formula & symmetry & system & functional & result \\
\hline
Sn4S3Se5 & P3m1 & I substituting for Se (site 2 of 5), 1 in 15 & HSE06+D3(BJ) & calculated electronic gap between occupied and empty levels 0.000 eV \\
orthorhombic BaScCuTe$_3$ & Cmcm & neutral Sc interstitial (Sc$_\text{i}$), 36-atom cell, from the pure elements & DFT-PBEsol & E$_f$ 1.63 eV \\
monoclinic Sc$_2$Fe$_2$CSn$_2$ (010) surface & C2/m & 6.7 Å film & r2SCAN+rVV10 & magnetic moment per atom 0.63 Bohr magnetons per atom \\
monoclinic Al$_2$Se$_2$S$_3$ & C2/m & - & r2SCAN+D3(BJ) & average volume per atom 22.5 Å^3/atom \\